When Zn3Ir2 (space group P-3m1, no. 164) is calculated with BEEF-vdW, the C44 is 28.84 GPa, the ν_H is 0.349, the polycrystalline longitudinal elastic wave velocity v_l is 4.027 km s⁻¹, the transverse acoustic velocity v_T in polycrystalline form is 1.941 km s⁻¹ and the Debye temperature derived from elastic moduli is 255.5 K.
We ran SevenNet-0 (machine-learned potential) on PbCaCl4 (space group P4/mmm, no. 123) and found that its C44 is 4.04 GPa, its ν_H is 0.373, its polycrystalline longitudinal elastic wave velocity v_l is 3.535 km s⁻¹, its transverse acoustic velocity v_T in polycrystalline form is 1.591 km s⁻¹ and its Debye temperature derived from elastic moduli is 176.9 K.
When Al3RhMg2 (space group R-3m, no. 166) is calculated with SevenNet-l3i5 (machine-learned potential), the C44 is 43.49 GPa, the ν_H is 0.325, the polycrystalline longitudinal elastic wave velocity v_l is 6.096 km s⁻¹, the transverse acoustic velocity v_T in polycrystalline form is 3.104 km s⁻¹ and the Debye temperature derived from elastic moduli is 402.7 K.
When ordered Zn0.2Cd0.8S0.4Te0.6 (space group R3m, no. 160) is calculated with PET-MAD-S 1.6 (machine-learned potential), the C44 is 13.32 GPa, the ν_H is 0.342, the polycrystalline longitudinal elastic wave velocity v_l is 3.554 km s⁻¹, the transverse acoustic velocity v_T in polycrystalline form is 1.742 km s⁻¹ and the Debye temperature derived from elastic moduli is 188.0 K.
We ran PET-OMat-S (machine-learned potential) on Cd3Ni2Zr (space group P6/mmm, no. 191) and found that its C44 is 47.31 GPa, its ν_H is 0.330, its polycrystalline longitudinal elastic wave velocity v_l is 4.398 km s⁻¹, its transverse acoustic velocity v_T in polycrystalline form is 2.218 km s⁻¹ and its Debye temperature derived from elastic moduli is 281.5 K.
We ran PET-OMat-S (machine-learned potential) on In2Hf4CO (space group P-3m1, no. 164) and found that its C44 is 63.71 GPa, its ν_H is 0.285, its polycrystalline longitudinal elastic wave velocity v_l is 4.204 km s⁻¹, its transverse acoustic velocity v_T in polycrystalline form is 2.305 km s⁻¹ and its Debye temperature derived from elastic moduli is 294.6 K.
When TaLaBa2Se6 (space group R-3, no. 148) is calculated with PBEsol, the C44 is 6.23 GPa.
We ran HSEsol on CaGa3 (space group Pm-3m) and found that its C44 is 44.64 GPa, its ν_H is 0.198, its polycrystalline longitudinal elastic wave velocity v_l is 4.434 km s⁻¹, its transverse acoustic velocity v_T in polycrystalline form is 2.722 km s⁻¹ and its Debye temperature derived from elastic moduli is 333.8 K.
When AlCuSr2 (space group R3m, no. 160) is calculated with MACE-MPA-0 (machine-learned potential), the C44 is 7.79 GPa, the ν_H is 0.288, the polycrystalline longitudinal elastic wave velocity v_l is 3.153 km s⁻¹, the transverse acoustic velocity v_T in polycrystalline form is 1.722 km s⁻¹ and the Debye temperature derived from elastic moduli is 176.2 K.
We ran PBEsol on Ga2MgSe4 (space group I-4, no. 82) and found that its C44 is 29.74 GPa, its highest Γ-point phonon frequency of the simulation cell is 282.0 cm-1, its ν_H is 0.272, its polycrystalline longitudinal elastic wave velocity v_l is 3.659 km s⁻¹, its transverse acoustic velocity v_T in polycrystalline form is 2.047 km s⁻¹ and its Debye temperature derived from elastic moduli is 232.2 K.
We ran PET-OMAD-S (machine-learned potential) on AlYLi2O4 (space group I-42m, no. 121) and found that its C44 is 66.03 GPa, its ν_H is 0.287, its polycrystalline longitudinal elastic wave velocity v_l is 6.808 km s⁻¹, its transverse acoustic velocity v_T in polycrystalline form is 3.720 km s⁻¹ and its Debye temperature derived from elastic moduli is 571.0 K.
We ran GFN1-xTB (tight binding) on ordered GaP0.5As0.25Sb0.25 (space group P-4m2, no. 115) and found that its C44 is 36.48 GPa, its ν_H is 0.299, its theoretical Vickers hardness (H_v, empirical model) is 4.412 GPa, its polycrystalline longitudinal elastic wave velocity v_l is 4.714 km s⁻¹, its transverse acoustic velocity v_T in polycrystalline form is 2.524 km s⁻¹ and its Debye temperature derived from elastic moduli is 289.6 K.
We ran BEEF-vdW on SnInLaCa (space group F-43m, no. 216) and found that its C44 is 30.84 GPa and its ν_H is 0.315.
When Sc2NS (space group R3m) is calculated with PET-OMat-S (machine-learned potential), the C44 is 88.26 GPa, the ν_H is 0.218, the polycrystalline longitudinal elastic wave velocity v_l is 8.088 km s⁻¹, the transverse acoustic velocity v_T in polycrystalline form is 4.854 km s⁻¹ and the Debye temperature derived from elastic moduli is 654.4 K.
We ran PBEsol on Fe4RuTa (space group F-43m, no. 216) and found that its C44 is 146.9 GPa, its maximum local spin moment is 1.479 μB, its ν_H is 0.277, its polycrystalline longitudinal elastic wave velocity v_l is 5.928 km s⁻¹, its transverse acoustic velocity v_T in polycrystalline form is 3.294 km s⁻¹ and its Debye temperature derived from elastic moduli is 477.4 K.
We ran PET-OMat-S (machine-learned potential) on Ba4N2HBr (space group R-3m, no. 166) and found that its C44 is 15.96 GPa, its ν_H is 0.279, its polycrystalline longitudinal elastic wave velocity v_l is 3.346 km s⁻¹, its transverse acoustic velocity v_T in polycrystalline form is 1.852 km s⁻¹ and its Debye temperature derived from elastic moduli is 203.6 K.